HSE06 gives Ce5Nb2O12 (space group #12) a calculated minimum direct band gap of 0.19 eV. HSE06 predicts that InSiSe3 (space group R-3) has a calculated minimum direct band gap of 2.11 eV. HSE06 predicts that double perovskite La2LiO6Sb has a calculated minimum direct band gap of 6.34 eV, a calculated Eg^SOC of 6.07 eV, a density ρ of 6.47 g/cm³ and a formation energy with respect to competing phases of -4 meV atom⁻¹. HSE06 predicts that F6LiSrV (space group #163) has a calculated minimum direct band gap of 3.72 eV. HSE06 gives Al5Sb3Te3 (space group Cm) a calculated minimum direct band gap of 1.25 eV, a calculated Eg^SOC of 1.17 eV, a density ρ of 4.32 g/cm³ and a formation energy with respect to competing phases of 23 meV atom⁻¹. HSEsol predicts that Mg4Mo2O9 (space group #165) has a calculated minimum direct band gap of 1.50 eV, a calculated Eg^SOC of 1.44 eV, a density ρ of 4.70 g/cm³ and a formation energy with respect to competing phases of 67 meV atom⁻¹. HSE06 gives HoO(NO3) (space group Aem2) (remark: 4f levels left out) a calculated minimum direct band gap of 4.71 eV. HSE06 predicts that GaNdTe2 (space group #11) (remark: 4f levels left out) has a calculated minimum direct band gap of 1.36 eV. HSE06 predicts that BaIO6Tl (space group #149) has a calculated minimum direct band gap of 3.40 eV, a calculated Eg^SOC of 3.37 eV, a density ρ of 6.25 g/cm³ and a formation energy with respect to competing phases of -22 meV atom⁻¹. HSE06 gives GeHfO4 (space group #88) a calculated minimum direct band gap of 6.31 eV. HSE06 gives InNb3O9 (space group P21) a calculated minimum direct band gap of 4.42 eV and a calculated Eg^SOC of 4.29 eV. HSE06 predicts that GeLi2Te4Tl2 (space group #72) has a calculated minimum direct band gap of 1.29 eV and a calculated Eg^SOC of 0.78 eV.